1. Ag$_5$Pd$_2$ in C2/c, (001) facet, 3.7 Å thick film: r2SCAN DOS within ~0.2 eV of E$_F$ 0.415 states/eV per atom
2. Ba$_2$CaIn$_2$Sb$_4$ in C2/m, (010) facet, 7.7 Å thick film: rev-vdW-DF2 (remark: doubtful) DOS within ~0.2 eV of E$_F$ 0.321 states/eV per atom
3. Co3Pd, (0001) film, about 8 Å thick, with W for the outermost Pd: PBEsol DOS within ~0.2 eV of E$_F$ 1.262 states/eV per atom, spin polarization around the Fermi energy -45.53 %, largest on-site spin moment 1.319 μB
4. Ni$_3$Rh in I4/mmm, (100) facet, 3.5 Å thick film: vdW-DF2 DOS within ~0.2 eV of E$_F$ 1.816 states/eV per atom, spin polarization around the Fermi energy -46.89 %, largest on-site spin moment 0.870 μB